Computed values

The recoil ejection of Ge from the surface of p(2×2) asymmetric-dimer model of clean Ge(100) (kick 25° from the outward normal at a random open azimuth to the Ge atom, which has 3 Ge-Ge bonds to the surface and is outermost, 1.28 nm² cell at 0 K, one trajectory after a recoil of 6.147 eV) was studied in r2SCAN molecular dynamics, where its greatest force pulling the Ge back equals 3.02 eV/Å, its rise of the Ge at the greatest force equals 0.99 Å, its angle of its flight from the normal (as the Ge comes clear) equals 57 degrees, its kinetic energy of its lateral motion (as the Ge comes clear) equals 0.42 eV, its kinetic energy of the slab (as the Ge comes clear) equals 0.19 eV and its largest displacement in the slab (as the Ge comes clear) equals 0.79 Å.